Calculated properties

Cs(H2SeO3)(HSeO3) (P1) by DFT (r2SCAN) -> average electron effective mass 3.00 m_0
Rb2B2S5 (Pnma) by r2SCAN+rVV10 -> average electron effective mass 1.90 m_0
RbSbP2S6 (P2_1) by r2SCAN+rVV10 -> average electron effective mass 2.50 m_0
RuHBrCl6 (C2) by r2SCAN+rVV10 -> average electron effective mass 9.80 m_0
Ge2PoO6 (P-31m) by DFT (r2SCAN) -> average electron effective mass 0.74 m_0
LiTlFe2Br8 (C2/m) by r2SCAN+U+rVV10 -> average electron effective mass 28.00 m_0
Ag7NbS6 (P1) by DFT (r2SCAN) -> average electron effective mass 0.29 m_0
PdPaI6 (C2/m) by r2SCAN+rVV10 -> average electron effective mass 0.78 m_0
YAgMo2O8 (C2/m) by DFT (r2SCAN) -> average electron effective mass 2.40 m_0
CaTi3O7 (Pnma) by DFT (r2SCAN) -> average electron effective mass 1.50 m_0
Sr2EuSbBr3 (P4/mmm) by r2SCAN+rVV10 -> average electron effective mass 0.43 m_0
C18H17IO3 (P2_1) by r2SCAN+rVV10 -> average electron effective mass 16.00 m_0
Rb2PtI4Br2 (I4/mmm) by r2SCAN+rVV10 -> average electron effective mass 0.38 m_0
FrScO2 (Pna2_1) by DFT (r2SCAN) -> average electron effective mass 0.34 m_0
Fr2RbF3 (Immm) by DFT (r2SCAN) -> average electron effective mass 0.38 m_0
YAgF4 (Cmmm) by DFT (r2SCAN) -> average electron effective mass 0.62 m_0